## orthorhombic In3 Mg2 Sn3 [Pmmm]
DFT-r2SCAN results
real part of the relative permittivity at 633 nm: -32
imaginary part of the relative permittivity at 633 nm: 22

## rhombohedral Au1 B1 Rh3 [R-3m]
DFT-r2SCAN results
Fermi-level density of states g(EF) in the presence of SOC: 0.82 per eV per atom

## monoclinic Cu7 Ga3 La2 [P2/m]
DFT-r2SCAN results
elastic stiffness C44: 44.0 GPa
elastic stiffness C55: 38.3 GPa
elastic stiffness C66: 60.8 GPa
elastic stiffness C15: -0.5 GPa
elastic stiffness C25: 4.6 GPa
elastic stiffness C35: -1.0 GPa

## monoclinic Ca2 Co1 O6 Po1 [P2₁/c]
r²SCAN+U results
electric field gradient Vzz at Ca: -2.64 ×10²¹ V/m²
EFG asymmetry parameter η at the Ca site: 0.40
modulus of the calcium nuclear quadrupole coupling e²Qq/h: 2.60 MHz
highest Ca NQR frequency: 0.549 MHz
electric field gradient Vzz at Co: 8.78 ×10²¹ V/m²
EFG asymmetry parameter η at the Co site: 0.33

## monoclinic In₆S₇ (hexaindium heptasulfide) [P2₁/m]
DFT-r2SCAN results
occupation n_5s per In atom: 1.1
indium 5s band centre (filled states only, valence band top at zero): -5.36 eV
occupation n_5p per In atom: 1.4
occupation n_3p per S atom: 4.6
sulfur 3p band centre (filled states only, valence band top at zero): -3.28 eV

## Nb6WMn [I4/mmm]
DFT-r2SCAN results
E_f: 0.03 eV per atom

## orthorhombic Ba4 S1 Se2 Te1 [Imma]
r²SCAN+rVV10 results
elastic shear modulus: 22.7 GPa
modulus of elasticity: 57.1 GPa
Poisson's ratio (μ): 0.26
ρ: 4.86 g/cm^3
bulk modulus: 39.3 GPa
AU: 1.2

## monoclinic Ba2 Pd6 Sb1 Te1 [C2/m]
DFT-r2SCAN results
nearest-neighbour Pd–Sb distance: 2.60 angstrom
nearest-neighbour Pd–Te distance: 2.65 angstrom
nearest-neighbour Ba–Pd distance: 3.27 angstrom

## rhombohedral In2 Ni1 O6 Sn1 [R3]
DFT-HSE06 results
calculated smallest valence-to-conduction band separation at the same k-point: 2.83 eV
calculated band-gap energy (incl. SOC): 2.82 eV

## monoclinic Ca2 P1 Pt2 [C2/c]
DFT-r2SCAN results
ρλ figure of merit along the worst transport axis: 67.5 ×10⁻¹⁶ Ω m²

## tetragonal Ir1 Pd1 Sc2 [P4/mmm]
DFT-r2SCAN results
colour parameter L*: 73
CIELAB a*: 1
b* coordinate in CIELAB colour space: 16
chroma in the CIE L*a*b* colour space: 16

## C2H4Cl2Pt [P-1]
r²SCAN+rVV10 shifted to the HSE06 gap results
n(589 nm) nearly ⊥ ab: 1.80
real part of the refractive index at 589 nm with the electric field 8° off the a axis: 2.05
refractive index at 589 nm for light polarized at 11° to b: 2.11

## orthorhombic As1 Rh1 V1 [Pnma]
DFT-r2SCAN results
a-axis electron effective mass: 0.43 m0
effective electron mass in the b direction: 1.5 m0
effective electron mass in the c direction: 2.1 m0

## monoclinic I6 Pd1 Tc1 [C2/m]
r²SCAN+rVV10 results
electron DOS effective mass: 2.9 m0
Nc at 300 K: 1.3e+20 cm⁻³
E(next same-spin CB) − E(lowest CB): 0.06 eV
hole eff. mass: 1.5 m0
hole density-of-states effective mass: 3.4 m0
effective valence band density of states (300 K): 1.6e+20 cm⁻³

## monoclinic Ca1 F6 K3 [P2₁/c]
DFT-r2SCAN results
Drude plasma frequency: 0.38 eV
√⟨v_F²⟩: 0.26 ×10⁵ m/s
ρ0λ product: 106 ×10⁻¹⁶ Ω m²
ωp,min: 0.14 eV
highest plasma frequency ωp in any direction: 0.61 eV
ρ × λ (best axis): 45.5 ×10⁻¹⁶ Ω m²

## rhombohedral Ba1 Cu1 Zn2 [R-3m]
DFT-r2SCAN results
spectral width of the indefinite-permittivity range: 0.00 eV
interband ε2 averaged over 800–2500 nm: 25

## orthorhombic Cl5 K2 Mg1 Rb1 [Immm]
r²SCAN+rVV10 results
cell volume per atom: 28.3 Å³/atom

## monoclinic Ba3 In4 Rh2 [C2/m]
DFT-r2SCAN results
occupation n_5p per Ba atom: 5.9
DOS-weighted average of E − EF over occupied Ba 5p states: -13.86 eV
occupation n_4d per Rh atom: 8.6
DOS-weighted average of E − EF over occupied Rh 4d states: -1.92 eV
occupation n_5s per In atom: 1.4
DOS-weighted average of E − EF over occupied In 5s states: -5.33 eV

## trigonal Cl6 Pb1 Tl1 U1 [P-31c]
r²SCAN+U shifted to the HSE06 gap results
long-wavelength refractive index: 1.85
clamped-ion dielectric permittivity ε(∞): 3.41
refractive index n (λ = 589 nm): 1.91
long-wavelength birefringence: 0.050
birefringence Δn at 589 nm: 0.059
V-number: 15

## cubic Ni2 Pd1 Se4 [Fd-3m]
DFT-r2SCAN results
electric field gradient Vzz at Ni: -1.24 ×10²¹ V/m²
EFG asymmetry parameter η at the Ni site: 0.00
modulus of the nickel nuclear quadrupole coupling e²Qq/h: 4.86 MHz
highest Ni NQR frequency: 2.43 MHz
electric field gradient Vzz at Pd: 0.00 ×10²¹ V/m²
electric field gradient Vzz at Se: 4.29 ×10²¹ V/m²

## LiNbO3 [P4mm]
DFT-r2SCAN results
electron band mass: 0.55 m0

## monoclinic Ac2 Co1 O6 Rh1 [P2₁/c]
r²SCAN+U results
modulus of the Co atomic spin moment with SO coupling: 2.60 μB
modulus of the Rh atomic spin moment with SO coupling: 0.56 μB
net μ_spin (SOC): 3.98 μB per formula unit

## β-zinc metaphosphate
DFT-r2SCAN results
effective electron mass in the b direction: 0.51 m0
a-axis electron effective mass: 0.51 m0
effective electron mass in the c direction: 0.54 m0

## orthorhombic CaZnOS (calcium zinc oxysulfide) [Pca2₁]
DFT-HSE06 results
calculated smallest valence-to-conduction band separation at the same k-point: 3.69 eV
calculated band-gap energy (incl. SOC): 3.68 eV
expt.: CaZnOS (hexagonal, P63mc): band gap 3.7 eV

## tetragonal Al9 Mg1 Sc2 [P4/mmm]
DFT-r2SCAN results
ρλ figure of merit along the worst transport axis: 14.6 ×10⁻¹⁶ Ω m²

## monoclinic Au2 Sn2 Sr3 [C2/m]
DFT-r2SCAN results
remark: metallic, and in good metals electrons carry most of the heat
bulk-to-shear modulus ratio: 2.01
speed of sound (longitudinal): 3.20 km/s
shear sound velocity: 1.75 km/s
mean sound speed: 1.95 km/s
Debye temperature: 185 K
κ_min: 0.38 W/m·K

## monoclinic B5 Pd1 Pt8 [C2/m]
DFT-r2SCAN results
real part of the relative permittivity at 633 nm: 1.9
imaginary part of the relative permittivity at 633 nm: 17

## tetragonal Ca1 Ni2 O4 [I4₁/amd]
r²SCAN+U results
energy above the ground-state hull: 99 meV/atom
ρ: 4.65 g/cm^3

## Sc2Ru3Ga2 [C2/m]
DFT-r2SCAN results
average atomic basin volume of scandium from Bader analysis: 10.1 Å^3
average atomic basin volume of ruthenium from Bader analysis: 20.4 Å^3
average atomic basin volume of gallium from Bader analysis: 14.0 Å^3

## CuAgAu2 [P4/mmm]
DFT-r2SCAN results
ε″ (interband, 3 eV): 8.6
ε″ (interband, 5 eV): 4.4

## Ni4Pd5 [Immm]
DFT-r2SCAN results
remark: metallic, and in good metals electrons carry most of the heat
bulk-to-shear modulus ratio: 2.67
speed of sound (longitudinal): 5.01 km/s
shear sound velocity: 2.51 km/s
mean sound speed: 2.81 km/s
Debye temperature: 353 K
κ_min: 0.99 W/m·K

## orthorhombic Cl5 P1 Sr4 [Immm]
r²SCAN+rVV10 results
a-axis electron effective mass: 0.31 m0
effective electron mass in the b direction: 0.42 m0
effective electron mass in the c direction: 6.2 m0